First-principles data

compound & space group & case & functional & remark & result \\
\hline
RuPdGa$_2$(110) surface & P4/mmm, tetragonal & 10.8 Å thick film & PBEsol & doubtful & density of states within about 0.2 eV of the Fermi level 0.466 states/eV per atom \\
CaP$_3$ & C2/m, monoclinic & - & mBEEF & - & density of states within about 0.2 eV of the Fermi level 0.020 states/eV per atom \\
TiW$_3$ & Fm-3m, cubic & - & PBEsol & - & density of states within about 0.2 eV of the Fermi level 0.773 states/eV per atom; mean Fermi velocity 5.909 10⁵ m/s \\
CoNiCu(110) surface & P4mm, tetragonal & 6.9 Å thick film & optB88-vdW & - & density of states within about 0.2 eV of the Fermi level 1.307 states/eV per atom; spin polarisation near the Fermi level -71.81 %; largest spin moment on one atom 1.829 μB \\
LuFe2Si2 & I4/mmm & (100) surface, 3.9 Å film & HSE12s & - & density of states within about 0.2 eV of the Fermi level 0.270 states/eV per atom; spin polarisation near the Fermi level 45.37 %; largest spin moment on one atom 2.816 μB \\
BaMnCoP2 & I-4m2 & (100) surface, 5.7 Å film & r2SCAN & doubtful & density of states within about 0.2 eV of the Fermi level 0.362 states/eV per atom; spin polarisation near the Fermi level 7.64 %; largest spin moment on one atom 3.563 μB \\
SrRhZn & - & (100) surface slab, film thickness ~9 Å, plane indexed on the ordered lattice, Co replacing the outermost Rh atoms & rVV10 & doubtful & density of states within about 0.2 eV of the Fermi level 0.643 states/eV per atom \\
CaZnGa$_3$ & - & (100) surface slab, about 8 Å thick, with magnesium in place of the outermost calcium & r2SCAN & doubtful & density of states within about 0.2 eV of the Fermi level 0.327 states/eV per atom \\
LaRhNiSi2 & P4/nmm & (100) surface, 6.1 Å film & TASK & - & density of states within about 0.2 eV of the Fermi level 0.787 states/eV per atom \\
La$_2$Cu$_2$GeSn(11-20) surface & P-6m2, hexagonal & 4.4 Å thick film & PBEsol & doubtful & density of states within about 0.2 eV of the Fermi level 0.368 states/eV per atom \\
Sr$_3$RhIn$_3$Sn$_2$(10-10) surface & P-62m, hexagonal & 20.0 Å thick film & PBEsol & doubtful & density of states within about 0.2 eV of the Fermi level 0.672 states/eV per atom \\
TiV$_5$(100) surface & Cmmm, orthorhombic & 6.5 Å thick film & optB88-vdW & - & density of states within about 0.2 eV of the Fermi level 1.694 states/eV per atom \\
Ti$_4$NiZn(110) surface & P4/mmm, tetragonal & 8.4 Å thick film & LDA & - & density of states within about 0.2 eV of the Fermi level 1.216 states/eV per atom; spin polarisation near the Fermi level 10.51 %; largest spin moment on one atom 0.781 μB \\
Mg$_2$HfGa$_5$(100) surface & I4/mmm, tetragonal & 4.0 Å thick film & PBEsol & - & density of states within about 0.2 eV of the Fermi level 0.654 states/eV per atom \\
Sn$_4$PSe$_3$(100) surface & I4/mmm, tetragonal & 14.5 Å thick film & LDA & - & density of states within about 0.2 eV of the Fermi level 0.408 states/eV per atom \\
TiNbO$_4$(100) surface & Pmma, orthorhombic & 5.8 Å thick film & PBEsol & - & density of states within about 0.2 eV of the Fermi level 0.414 states/eV per atom; spin polarisation near the Fermi level 31.88 %; largest spin moment on one atom 0.159 μB \\